{"formula": "antimony(III) oxide fluoride", "sg": "R3, no. 146", "xc": "r2SCAN+D4", "ρ [g/cm^3]": 4.48}
{"formula": "Rb2PbGeCl6", "sg": "Pc", "xc": "r²SCAN", "ρ [g/cm^3]": 3.43, "decomposition energy ΔEd (compound minus competing phases) [meV/atom]": 34, "cohesive energy of the solid [eV atom⁻¹]": 3.20}
{"formula": "MoRuGe", "sg": "Pnma, no. 62", "case": "spin-restricted", "xc": "r²SCAN", "ρ [g/cm^3]": 10.15, "cohesive energy of the solid [eV atom⁻¹]": 5.34, "density of states at the Fermi energy [per eV per atom]": 0.786}
{"formula": "LaPd6In8Pb2", "sg": "I4/mmm, no. 139", "xc": "r²SCAN", "ρ [g/cm^3]": 9.65, "decomposition energy ΔEd (compound minus competing phases) [meV/atom]": 119, "cohesive energy of the solid [eV atom⁻¹]": 3.60, "density of states at the Fermi energy [per eV per atom]": 0.36}
{"formula": "double perovskite Sr2CdWO6", "sg": "P21/c, no. 14", "xc": "r²SCAN", "ρ [g/cm^3]": 6.90, "decomposition energy ΔEd (compound minus competing phases) [meV/atom]": -14, "cohesive energy of the solid [eV atom⁻¹]": 5.60}
{"formula": "Y2SiI", "sg": "R-3m", "xc": "r²SCAN", "ρ [g/cm^3]": 4.82, "decomposition energy ΔEd (compound minus competing phases) [meV/atom]": 59, "cohesive energy of the solid [eV atom⁻¹]": 4.60, "density of states at the Fermi energy [per eV per atom]": 0.47}
{"formula": "CsCu3TiSe4", "sg": "P21/m", "xc": "r²SCAN", "ρ [g/cm^3]": 5.08, "decomposition energy ΔEd (compound minus competing phases) [meV/atom]": -15, "cohesive energy of the solid [eV atom⁻¹]": 3.90}
{"formula": "wurtzite indium(III) phosphide", "sg": "P63mc, no. 186", "xc": "r2SCAN+rVV10", "ρ [g/cm^3]": 4.75, "decomposition energy ΔEd (compound minus competing phases) [meV/atom]": -246, "cohesive energy of the solid [eV atom⁻¹]": 3.44, "experimental value": "InP (F-43m): density 4.787 g/cm³ (300 K), cohesive energy 3.48 eV per atom"}
{"formula": "Si2SbH", "sg": "Pnma, no. 62", "xc": "r2SCAN+D4", "ρ [g/cm^3]": 3.47}
{"formula": "Li2MgIrGe", "sg": "R3m", "xc": "r²SCAN", "ρ [g/cm^3]": 6.90, "decomposition energy ΔEd (compound minus competing phases) [meV/atom]": 29, "cohesive energy of the solid [eV atom⁻¹]": 3.58, "density of states at the Fermi energy [per eV per atom]": 0.16}
{"formula": "K2PdH8F12", "sg": "P-1, no. 2", "xc": "r2SCAN+rVV10", "ρ [g/cm^3]": 2.53, "cohesive energy of the solid [eV atom⁻¹]": 3.45}
{"formula": "Rb2LiScF6", "sg": "Fm-3m, no. 225", "xc": "r²SCAN", "ρ [g/cm^3]": 3.90, "decomposition energy ΔEd (compound minus competing phases) [meV/atom]": -7, "cohesive energy of the solid [eV atom⁻¹]": 4.84}
{"formula": "La2C2I", "sg": "Pnma, no. 62", "xc": "r²SCAN", "ρ [g/cm^3]": 5.88, "cohesive energy of the solid [eV atom⁻¹]": 5.78, "density of states at the Fermi energy [per eV per atom]": 0.34}
{"formula": "NaLi4Sb", "sg": "P-3m1, no. 164", "case": "spin-restricted", "xc": "r²SCAN", "ρ [g/cm^3]": 2.34, "cohesive energy of the solid [eV atom⁻¹]": 2.06, "density of states at the Fermi energy [per eV per atom]": 0.102}
{"formula": "KBeVO4", "sg": "I-4, no. 82", "xc": "r²SCAN", "ρ [g/cm^3]": 2.59, "decomposition energy ΔEd (compound minus competing phases) [meV/atom]": -8, "cohesive energy of the solid [eV atom⁻¹]": 5.63}
{"formula": "KSr2SbS4", "sg": "Cm, no. 8", "xc": "r2SCAN+rVV10", "ρ [g/cm^3]": 3.46, "decomposition energy ΔEd (compound minus competing phases) [meV/atom]": 35, "cohesive energy of the solid [eV atom⁻¹]": 4.13}
{"formula": "SrPtBe2Si", "sg": "I4mm", "xc": "GGA-PBEsol", "ρ [g/cm^3]": 6.76, "density of states at the Fermi energy [per eV per atom]": 0.32}
{"formula": "ZrSnN2", "sg": "R-3m, no. 166", "xc": "r²SCAN", "ρ [g/cm^3]": 6.94, "cohesive energy of the solid [eV atom⁻¹]": 5.29}
{"formula": "Be10P2Se7", "sg": "I-4m2", "xc": "r2SCAN+rVV10", "ρ [g/cm^3]": 3.86, "decomposition energy ΔEd (compound minus competing phases) [meV/atom]": 4, "cohesive energy of the solid [eV atom⁻¹]": 4.19}
{"formula": "RbTl(SeO4)2", "sg": "P321, no. 150", "xc": "r²SCAN", "ρ [g/cm^3]": 4.75, "decomposition energy ΔEd (compound minus competing phases) [meV/atom]": 21, "cohesive energy of the solid [eV atom⁻¹]": 3.50}
{"formula": "BN", "sg": "F-43m", "xc": "r²SCAN", "ρ [g/cm^3]": 3.50, "decomposition energy ΔEd (compound minus competing phases) [meV/atom]": 59, "cohesive energy of the solid [eV atom⁻¹]": 6.81, "experimental value": "density 3.43 g/cm³ (c-BN, diamond-like), cohesive energy 6.5 eV per atom (cubic, corrected for zero-point energy)"}
{"formula": "Li3PO2S2", "sg": "P21", "xc": "r2SCAN+rVV10", "ρ [g/cm^3]": 2.18, "decomposition energy ΔEd (compound minus competing phases) [meV/atom]": 33, "cohesive energy of the solid [eV atom⁻¹]": 4.35}
{"formula": "HfSeS", "sg": "P3m1, no. 156", "xc": "r²SCAN", "ρ [g/cm^3]": 6.40, "decomposition energy ΔEd (compound minus competing phases) [meV/atom]": 2, "cohesive energy of the solid [eV atom⁻¹]": 5.63}
{"formula": "ScCuSn", "sg": "P63mc, no. 186", "xc": "GGA-PBEsol", "ρ [g/cm^3]": 6.79, "density of states at the Fermi energy [per eV per atom]": 0.18}